Calculated properties

Co3 Cu2 Ni1 (Amm2, no. 38) | MACE-MPA-0 (machine-learned potential) | frequency of the lowest Γ-point optical mode (negative values denote imaginary frequencies) 144.7 cm⁻¹
NaCuGa2Te4 (I-42m) | PET-OMat-S (machine-learned potential) | frequency of the lowest Γ-point optical mode (negative values denote imaginary frequencies) 33.26 cm⁻¹
Fe2 La1 Pb1 (P63/mmc, no. 194) | GGA-PBEsol | frequency of the lowest Γ-point optical mode (negative values denote imaginary frequencies) -56.34 cm⁻¹
Al1 Mg2 Nb1 O6 (Fm-3m, no. 225) | BEEF-vdW | frequency of the lowest Γ-point optical mode (negative values denote imaginary frequencies) -312.1 cm⁻¹
F5 K1 (I41/amd, no. 141) | PET-MAD-S 1.6 (machine-learned potential) (remark: doubtful: it relaxed to a cell whose proportions differ from the given one's by over 8%) | frequency of the lowest Γ-point optical mode (negative values denote imaginary frequencies) -318.1 cm⁻¹
Ag1 Al2 Ba2 O6 (C2/m, no. 12) | SevenNet-l3i5 (machine-learned potential) | frequency of the lowest Γ-point optical mode (negative values denote imaginary frequencies) 71.46 cm⁻¹
Br4 Cu1 In1 (I-4, no. 82) | PET-MAD-S 1.6 (machine-learned potential) | frequency of the lowest Γ-point optical mode (negative values denote imaginary frequencies) 46.90 cm⁻¹
Ba1 O7 Ti2 Zr1 (C2, no. 5) | rigid-ion Morse (force field) | frequency of the lowest Γ-point optical mode (negative values denote imaginary frequencies) 47.53 cm⁻¹